Calculated properties

| Formula | System | Theory | Remark | Result |
|---|---|---|---|---|
| the gas-phase ligand exchange AlH(CH3)2 + SiF4 → AlH(CH3)F + SiF3CH3 | - | ωB97X-D3(BJ) | - | length of the first reactant's aluminum–carbon bond undergoing reaction 1.95 Å; Mayer bond order of the first reactant's reacting aluminum–carbon bond 1.06; Al Hirshfeld charge (first reactant) 0.55 e; second reactant's reacting Si–F bond length 1.57 Å; Mayer bond index for the Si-F bond that reacts in the second reactant 1.20; Hirshfeld charge of the silicon atom in the second reactant 0.69 e |
| RhF6* → RhF5* + F* step on RhSi(011) with Si termination, MnP prototype, axes b < a < c, and 7.6 Cl per nm² preadsorbed | lateral cell area: 1.58 nm² | harmonic transition-state theory on optB88-vdW//rev-vdW-DF2 | the same calculation in rev-vdW-DF2 missed its lab check on clean surfaces' barriers; the layer rearranges into a higher form than its reference, and a lower one may exist; any barrier to entering the layer is left out; may be too fast, as any rise to the separated fragments isn't counted | log10 of the probability of reaction per impinging gas molecule at 300 °C, provided the layer does not block it 0.0 |
| α-cristobalite SiO2(101) with 4.9 single silanols per nm² | band of the Si-O stretch of OH bonded to Ru and Si (mixed with the bend of CH bonded to two C and Ru; one mode per cell) at the reacting site before the step O-Ru(C5H5)* + H2O + H2O → O-Ru(OH)* + CpH + H2O (earlier: RuCp2 binds at O-H and loses Cp as CpH), 1.6 nm² cell | PBEsol | not checked against measurements | IR intensity per cell with the field normal to the surface 59 km/mol |
| ferroelectric orthorhombic HfO2 | titanium–zirconium complex (Ti_Hf–Zr_Hf), charge -2, spin 1, about C1 symmetry, nucleus: Hf with 7 O at 2.06 to 2.28 Å, 3.51 Å from the atom with the most spin | r2SCAN on HSE06 geometries | the electron may be partly the host's own | spin density integrated over the atom's Voronoi cell 0.005 electrons |